Computed values

At the HSE06 level, the (010) face of FeBi2HfO6 in P21/c (film 6.0 angstroms in thickness) shows an electron affinity χ of 2.77 eV.
According to Stillinger-Weber (force field), the (010) face of ordered Cd0.6Hg0.4Se0.4Te0.6 in Cm (film 9.0 angstroms in thickness) has a surface energy per unit area of 0.56 J m-2.
According to HSE12s, the (11-20) face of ZrNiSi in P63mc (film 8.0 angstroms in thickness) has a WF of 3.99 eV.
According to HSE06, the (10-10) surface of Zn2Al3 in P-3m1 (9.7 Å film) (remark: doubtful) has a density of states within about 0.2 eV of the Fermi energy of 0.317 states/eV per atom.